We ran r2SCAN+U on FeO [I4₁/acd, tetragonal] and found that its largest altermagnetic splitting is 1.23 eV and its mean altermagnetic splitting is 0.385 eV.
When KMnVF6 [Imma] is calculated with r2SCAN+U, the largest altermagnetic splitting is 0.39 eV, the mean altermagnetic splitting is 0.053 eV and the lead of the best altermagnetic order over the best other is 0.0 meV per magnetic atom.
We ran r2SCAN on Ba4Cu3ZrO9 [Pm-3n] and found that its largest altermagnetic splitting is 0.33 eV, its mean altermagnetic splitting is 0.045 eV and its lead of the best altermagnetic order over the best other is 69.7 meV per magnetic atom.
We ran r2SCAN+U on CoSnO₃ [R3c, rhombohedral] and found that its largest altermagnetic splitting is 0.20 eV and its lead of the best altermagnetic order over the best other is 5.2 meV per magnetic atom.
When TiCl₃ [Fddd, orthorhombic] is calculated with r2SCAN+U+rVV10, the largest altermagnetic splitting is 0.08 eV, the mean altermagnetic splitting is 0.024 eV and the lead of the best altermagnetic order over the best other is 0.4 meV per magnetic atom.
When Ba2NbMoO6 [P42/mmc] is calculated with r2SCAN+U, the largest altermagnetic splitting is 0.61 eV, the mean altermagnetic splitting is 0.066 eV and the lead of the best altermagnetic order over the best other is 20.8 meV per magnetic atom.
When Tl₃CuMn₂S₄ [Cm, monoclinic] is calculated with r2SCAN, the largest altermagnetic splitting is 0.30 eV, the mean altermagnetic splitting is 0.053 eV and the lead of the best altermagnetic order over the best other is 0.8 meV per magnetic atom.
When KIrCl₄F₂ [C2/c, monoclinic] is calculated with r2SCAN, the largest altermagnetic splitting is 0.11 eV, the mean altermagnetic splitting is 0.022 eV and the lead of the best altermagnetic order over the best other is 2.4 meV per magnetic atom.
When TlCu2PdO4 [I4/mmm] is calculated with r2SCAN+rVV10, the largest altermagnetic splitting is 0.64 eV, the mean altermagnetic splitting is 0.113 eV and the lead of the best altermagnetic order over the best other is 1.9 meV per magnetic atom.
When AgFeBr₄ [P4̄2c, tetragonal] is calculated with r2SCAN+U+rVV10, the largest altermagnetic splitting is 0.38 eV, the mean altermagnetic splitting is 0.052 eV and the lead of the best altermagnetic order over the best other is 1.3 meV per magnetic atom.
When Na₂Mn₂OSe₂ [I4/mmm, tetragonal] is calculated with r2SCAN+rVV10, the largest altermagnetic splitting is 1.32 eV, the mean altermagnetic splitting is 0.576 eV and the lead of the best altermagnetic order over the best other is 0.5 meV per magnetic atom.
We ran r2SCAN on AgMnF₃ [Pnma, orthorhombic] and found that its largest altermagnetic splitting is 0.03 eV, its mean altermagnetic splitting is 0.003 eV and its lead of the best altermagnetic order over the best other is 12.6 meV per magnetic atom.
We ran r2SCAN on Mg₃Ni₂O₆ [C2, monoclinic] and found that its largest altermagnetic splitting is 0.33 eV, its mean altermagnetic splitting is 0.070 eV and its lead of the best altermagnetic order over the best other is 2.3 meV per magnetic atom.
When CrSbO₄ [I4₁md, tetragonal] is calculated with r2SCAN+U, the largest altermagnetic splitting is 0.40 eV, the mean altermagnetic splitting is 0.073 eV and the lead of the best altermagnetic order over the best other is 3.1 meV per magnetic atom.
We ran r2SCAN+U on Fe₆O(PO₄)₄(OH)₂·H₂O [C2, monoclinic] and found that its largest altermagnetic splitting is 0.50 eV, its mean altermagnetic splitting is 0.167 eV and its lead of the best altermagnetic order over the best other is 2.3 meV per magnetic atom.
We ran r2SCAN+U on ramsdellite MnO₂ [Pnma, orthorhombic] and found that its largest altermagnetic splitting is 0.24 eV, its mean altermagnetic splitting is 0.028 eV and its lead of the best altermagnetic order over the best other is 7.1 meV per magnetic atom.
We ran r2SCAN+rVV10 on Mn3Se2S [P-62m] and found that its largest altermagnetic splitting is 1.01 eV, its mean altermagnetic splitting is 0.206 eV and its lead of the best altermagnetic order over the best other is 34.0 meV per magnetic atom.
We ran r2SCAN+rVV10 on TiMoBr₆ [F222, orthorhombic] and found that its largest altermagnetic splitting is 0.08 eV, its mean altermagnetic splitting is 0.017 eV and its lead of the best altermagnetic order over the best other is 3.7 meV per magnetic atom.
When RbCrCl3 [C2/c] is calculated with r2SCAN+U, the largest altermagnetic splitting is 0.13 eV, the mean altermagnetic splitting is 0.037 eV and the lead of the best altermagnetic order over the best other is 0.0 meV per magnetic atom.
When LuCrO₃ [R3c, rhombohedral] is calculated with r2SCAN+U, the largest altermagnetic splitting is 0.15 eV and the lead of the best altermagnetic order over the best other is 4.1 meV per magnetic atom.
We ran r2SCAN+U on Mg₂Ni₄GeO₈ [I4/mmm, tetragonal] and found that its largest altermagnetic splitting is 0.38 eV, its mean altermagnetic splitting is 0.062 eV and its lead of the best altermagnetic order over the best other is 29.1 meV per magnetic atom.
When AgMnCl₃ [R3c, rhombohedral] is calculated with r2SCAN, the largest altermagnetic splitting is 0.10 eV and the lead of the best altermagnetic order over the best other is 13.7 meV per magnetic atom.
We ran r2SCAN+U on ZnMnF₄ [I4₁md, tetragonal] and found that its largest altermagnetic splitting is 0.23 eV and its mean altermagnetic splitting is 0.064 eV.
When NaAgMnTe₂ [Fdd2, orthorhombic] is calculated with r2SCAN, the largest altermagnetic splitting is 0.33 eV, the mean altermagnetic splitting is 0.075 eV and the lead of the best altermagnetic order over the best other is 17.1 meV per magnetic atom.